First-principles data

With ωB97M-V/SMD//B3LYP-D4, we obtain for the fourth transition state in the aqueous cleavage of the Si-O bond of Si(OSiH3)2(OH)-OH (a cluster model of SiO2) by HF with H3O⁺ (3 further explicit waters, etchant at 1 mol/L, its parts already together, associative path; at this point: H transfer) a Wiberg bond order between the central Si and the leaving O of 0.56, an IAO-derived charge of the silicon center of 1.94 e and an IAO partial charge of the leaving oxygen atom of -0.73 e.

With ωB97M-V/SMD//B3LYP-D4, we obtain for the second TS in the aqueous Si-O bond-breaking reaction between HF and the SiF3-OSiF3 cluster model of SiO2 (3 further explicit waters, etchant at 1 mol/L, associative path; at this point: Si-O forms) a Wiberg bond order between the central Si and the leaving O of 0.60, an IAO-derived charge of the silicon center of 2.05 e, an IAO partial charge of the leaving oxygen atom of -1.03 e and a Wiberg bond order (WBO) of the forming silicon–oxygen bond of 0.05.

With ωB97M-V/SMD//B3LYP-D4, we obtain for the first TS of the aqueous Si(OH)3-OSiH3 + HF reaction (Si-O bond breaking, cluster model of SiO2) (2 further explicit waters, etchant at 1 mol/L, associative path; at this point: Si-F forms and 2 H transfers) a Wiberg bond order between the central Si and the leaving O of 0.64, an IAO-derived charge of the silicon center of 1.91 e, an IAO partial charge of the leaving oxygen atom of -1.04 e and a Wiberg bond order (WBO) of the forming silicon–fluorine bond of 0.24.

Calculations on the fourth transition state in the aqueous cleavage of the Si-O bond of SiF3-OAs(OH)2 (a cluster model of arsenic-doped oxide) by acid hydrolysis with H3O⁺ (3 further explicit waters, etchant at 1 mol/L, associative path; at this point: Si-O breaks) with ωB97M-V/SMD//B3LYP-D4 yield a Wiberg bond order between the central Si and the leaving O of 0.27, an IAO-derived charge of the silicon center of 2.04 e and an IAO partial charge of the leaving oxygen atom of -0.78 e.

Calculations on the first transition state in the aqueous cleavage of the Si-O bond of SiF3-OSi(OH)3 (a cluster model of SiO2) by H3PO4 with H3O⁺ (3 further explicit waters, etchant at 1 mol/L, its parts already together, associative path; at this point: Si-O forms and H transfer) with ωB97M-V/SMD//B3LYP-D4 yield a Wiberg bond order between the central Si and the leaving O of 0.73, an IAO-derived charge of the silicon center of 2.08 e, an IAO partial charge of the leaving oxygen atom of -1.02 e and a Wiberg bond order (WBO) of the forming silicon–oxygen bond of 0.23.

With ωB97M-V/SMD//B3LYP-D4, we obtain for the intermediate in the aqueous cleavage of the Si-O bond of Si(OH)3-OSi(OH)3 (a cluster model of SiO2) by OH⁻ (3 further explicit waters, etchant at 1 mol/L, associative path; at this point: adduct) a Wiberg bond order between the central Si and the leaving O of 0.56, an IAO-derived charge of the silicon center of 1.88 e and an IAO partial charge of the leaving oxygen atom of -1.04 e.

Calculations on the second transition state in the aqueous cleavage of the Si-O bond of Si(OSiH3)2(CH3)-OSiH3 (a cluster model of a low-k organosilicate) by OH⁻ with N(CH3)4⁺ (3 further explicit waters, etchant at 1 mol/L, its parts already together, associative path; at this point: Si-O breaks) with ωB97M-V/SMD//B3LYP-D4 yield a Wiberg bond order between the central Si and the leaving O of 0.21, an IAO-derived charge of the silicon center of 1.76 e and an IAO partial charge of the leaving oxygen atom of -1.02 e.

Calculations on the first transition state in the aqueous cleavage of the Si-O bond of SiF3-OB(OH)3⁻ (a cluster model of borosilicate glass) by water (3 further explicit waters, in pure water, associative path; at this point: Si-O forms) with ωB97M-V/SMD//B3LYP-D4 yield a Wiberg bond order between the central Si and the leaving O of 0.87, an IAO-derived charge of the silicon center of 2.06 e, an IAO partial charge of the leaving oxygen atom of -0.91 e and a Wiberg bond order (WBO) of the forming silicon–oxygen bond of 0.16.

With ωB97M-V/SMD//B3LYP-D4, we obtain for the third intermediate in the aqueous cleavage of the Si-O bond of Si(NH2)3-OSiH3 (a cluster model of silicon oxynitride) by HF with H3O⁺ (3 further explicit waters, etchant at 1 mol/L, its parts already together, associative path; at this point: adduct) a Wiberg bond order between the central Si and the leaving O of 0.60, an IAO-derived charge of the silicon center of 1.80 e, an IAO partial charge of the leaving oxygen atom of -1.03 e and a Wiberg bond index of the newly formed Si–F bond of 0.49.

With ωB97M-V/SMD//B3LYP-D4, we obtain for the third intermediate in the aqueous cleavage of the Si-O bond of SiF3-OB(OH)2 (a cluster model of borosilicate glass) by water (3 further explicit waters, in pure water, associative path; at this point: adduct) a Wiberg bond order between the central Si and the leaving O of 0.32, an IAO-derived charge of the silicon center of 2.04 e and an IAO partial charge of the leaving oxygen atom of -0.71 e.

Calculations on the fourth transition state in the aqueous cleavage of the Si-O bond of SiF-O at a corner of the cage Si4O6, whose other corners bear H (a cluster model of SiO2) by H3PO4 (3 further explicit waters, etchant at 1 mol/L, associative path; at this point: Si-O breaks) with ωB97M-V/SMD//B3LYP-D4 yield a Wiberg bond order between the central Si and the leaving O of 0.19, an IAO-derived charge of the silicon center of 1.89 e and an IAO partial charge of the leaving oxygen atom of -0.88 e.

Calculations on the intermediate in the aqueous cleavage of the Si-O bond of Si(OH)-O at a corner of the prism Si6O9, on the edge between its two triangles, whose other corners bear H (a cluster model of SiO2) by HF with H3O⁺ (3 further explicit waters, etchant at 1 mol/L, its parts already together, associative path; at this point: adduct) with ωB97M-V/SMD//B3LYP-D4 yield a Wiberg bond order between the central Si and the leaving O of 0.65, an IAO-derived charge of the silicon center of 1.91 e, an IAO partial charge of the leaving oxygen atom of -1.00 e and a Wiberg bond index of the newly formed Si–F bond of 0.44.

With ωB97M-V/SMD//B3LYP-D4, we obtain for the first transition state in the aqueous cleavage of the Si-O bond of Si(OH)3-OB(OH)3⁻ (a cluster model of borosilicate glass) by HF2⁻ (3 further explicit waters, etchant at 1 mol/L, associative path; at this point: Si-F forms) (remark: continuum solvation is poor at so high a charge) a Wiberg bond order between the central Si and the leaving O of 0.72, an IAO-derived charge of the silicon center of 1.89 e, an IAO partial charge of the leaving oxygen atom of -0.91 e and a Wiberg bond order (WBO) of the forming silicon–fluorine bond of 0.23.

With ωB97M-V/SMD//B3LYP-D4, we obtain for the intermediate in the aqueous cleavage of the Si-O bond of Si(OH)3-OHf(OH)3 (a cluster model of a silicate of Hf) by F⁻ (3 further explicit waters, etchant at 1 mol/L, associative path; at this point: adduct) a Wiberg bond order between the central Si and the leaving O of 0.46, an IAO-derived charge of the silicon center of 1.91 e, an IAO partial charge of the leaving oxygen atom of -0.83 e and a Wiberg bond index of the newly formed Si–F bond of 0.49.

Calculations on the second TS in the aqueous Si-O bond-breaking reaction between H2SO4 and the Si(OSiH3)3-OH cluster model of SiO2 (3 further explicit waters, etchant at 1 mol/L, its parts already together, associative path; at this point: Si-O breaks and H transfer) with ωB97M-V/SMD//B3LYP-D4 yield a Wiberg bond order between the central Si and the leaving O of 0.24, an IAO-derived charge of the silicon center of 1.88 e and an IAO partial charge of the leaving oxygen atom of -0.72 e.

Calculations on the first transition state in the aqueous cleavage of the Si-O bond of Si(OSiH3)2(CH3)-OSiH3 (a cluster model of a low-k organosilicate) by H2PO4⁻ (3 further explicit waters, etchant at 1 mol/L, associative path; at this point: Si-O forms) with ωB97M-V/SMD//B3LYP-D4 yield a Wiberg bond order between the central Si and the leaving O of 0.58, an IAO-derived charge of the silicon center of 1.77 e, an IAO partial charge of the leaving oxygen atom of -1.00 e and a Wiberg bond order (WBO) of the forming silicon–oxygen bond of 0.23.